DFT results

Within LDA, the Br$_{\mathrm{S}}$ defect in wurtzite CdS in No. 186 (under +0.75% of biaxial strain in the (0001) plane, 1 in 18) is found to have a substitutional energy of 0.6 eV.

The (11$\bar{2}$0) surface of B1 In1 P2 in No. 156 (7.2 Å film) was studied in optB86b-vdW, where its electron affinity (EA) equals 4.3 eV.

Within revPBE, an isolated sheet of S1 Se1 Zr1 is found to have an electron affinity (EA) of 5.0 eV.

The Sb$_{\mathrm{As}}$ defect (next to 2 Hf and 4 Mo) in As2 Hf1 Mo1 in No. 44 (1 in 18) was studied in MACE-MPA-0 (machine-learned potential), where its substitutional energy equals 0.9 eV.

Within SevenNet-0 (machine-learned potential), F6 In1 Rb2 Sc1 in No. 225 is found to have a C$_{11}$ of 72.69 GPa, a C$_{12}$ of 18.92 GPa and a C$_{44}$ of 0.13 GPa.

Ag1 Co1 Ge1 Si1 in No. 26 was studied in PET-OMat-S (machine-learned potential), where its isotropic shear modulus μ (Hill approximation) equals 31.27 GPa, its aggregate Young's modulus Y (VRH) equals 85.13 GPa and its frequency of the highest optical mode at Γ in the computed cell equals 344.7 cm^-1.

Within PBE, GeZrO4 in P4/nbm is found to have a formation energy per atom of -2.5 eV per atom.

A (010) film of InI (about 12 Å thick, with Na for the outermost In) was studied in PBE, where its VBM depth below vacuum equals 4.3 eV.

The (010) surface of O5 Ta2 in No. 59 (6.6 Å film) was studied in PBE, where its VBM depth below vacuum equals 5.6 eV.

Within rSCAN, cubic Mg$_{2}$Ge is found to have a volume of 21 Å^3/atom.

In4 Mg1 O8 Zn1 in No. 216 was studied in PBEsol (remark: doubtful), where its hole eff. mass (directional harmonic avg.) equals 1.590 mₑ.

The S$_{\mathrm{Sb}}$ defect in Sb2 Sn1 Zn1 in No. 122 (1 in 16) was studied in optB88-vdW (remark: doubtful: it includes the strain energy of another functional's geometry), where its substitutional energy equals -0.6 eV.